## GaBiTeO6 (space group P312, trigonal), (11-20) surface, 5.2 Å thin film
PBEsol results
electron affinity: 5.13 eV

## Al2B2N3As (space group Cm), (010) surface, 6.6 Å film
HSE12s+SOC results
remark: doubtful: this k-mesh is coarse for a metal
electron affinity: 3.23 eV

## CdAlAsSe (space group R3m), (11-20) surface, 8.2 Å film
PBEsol+D3 results
electron affinity: 3.77 eV

## ordered Mg0.5Zn0.5O (space group P4/nmm, tetragonal), (100) surface, 4.5 Å thin film
PBEsol results
electron affinity: 4.34 eV

## TaNa2RbSe4 (space group I-42m, tetragonal), (100) surface, 11.3 Å thin film
PBEsol results
electron affinity: 3.87 eV

## α-quartz GeO2, (10-11) surface, 3.4 Å thin film
EV93 results
electron affinity: 5.41 eV

## BaAg2HfSe4 (space group I222), (001) surface, 8.5 Å film
optB88-vdW results
electron affinity: 3.92 eV

## ordered In0.8Al0.2N (space group I-4m2, tetragonal), (100) surface, 5.1 Å thin film
r²SCAN results
remark: doubtful: the cells may differ in a second way, such as a distortion that only some of them made, so their differences needn't come from the stated change
electron affinity: 4.56 eV